Formula; Symmetry; System; Functional; Remark; Result
2H delafossite CuInO2; -; CB electrons; r2SCAN + SOC; The undoped crystal's own electrons and holes change the coefficient by 10 μV/K or more up to 10¹⁸ per cm³ at 600 K and up to 10¹⁹ at 900 K, and the second set's often at heavier doping and lower temperature too. Those values hang on the gap, and on giving electrons and holes the same relaxation time. r2SCAN usually makes a gap too narrow. HSE06 gives these bands a gap of 1.68 eV; "highest power factor over relaxation time (300 K) 2.9 ×10¹⁰ W/(m K² s); highest power factor over relaxation time (600 K) 8.9 ×10¹⁰ W/(m K² s); highest power factor over relaxation time (900 K) 16 ×10¹⁰ W/(m K² s)"
Ag2 Co1 Cr2 S6; C2/m; 600 K; r2SCAN meta-GGA; -; "frequency below which heat is carried in 100 nm grains (50%) 90 cm-1; frequency below which heat is carried in 100 nm grains (90%) 178 cm-1"